First-principles data

r2SCAN predicts that Ca4CoN4 (space group I4/m, No. 87) has a largest atomic moment of 2.02 μB, a magnetisation of 0.00 T and a lead of parallel spins over the best other order of -23 meV per magnetic atom.